First-principles data

The chlorine-sodium pair (ClTe–NaCd) in zinc-blende CdTe (space group #216) (charge 0, atom: Te with 3 Cd at 2.79 to 2.81 Å and 1 Na at 3.04 Å, 3.0 Å from the defect) was studied in r²SCAN, where its ground-state Bader charge of Te equals -0.70 e and its change in Te Bader charge relative to the perfect crystal equals -0.09 e.